Simulation summary

AsBIn2P2 in No. 119 by LDA => bulk modulus 86 GPa